Calculated properties

Formula	Symmetry	System	Theory	Result
magnesium aluminate spinel	Fd-3m	Ga-on-Mg substitution (Ga(Mg))	HSE06	d_NN(Ga–O) at q = 0 2.00 Å; Δr(Ga) from the lattice site, q = 0 0.00 Å; d_NN(Ga–O) at q = -1 2.13 Å; Δr(Ga) from the lattice site, q = -1 0.01 Å
B4 zinc oxide	-	Ga-on-Zn substitution (Ga(Zn))	r2SCAN	d_NN(Ga–O) at q = +1 1.86 Å; Δr(Ga) from the lattice site, q = +1 0.01 Å